{"formula": "Ti4MoWSe2Te10", "sg": "Cm, No. 8", "xc": "HSE06", "remark": "doubtful: it includes the strain energy of another functional's geometry", "Ti2MoSeTe5–Ti2WSeTe5 mixing energy (Cm endmembers as reference) [meV per atom]": -0.475}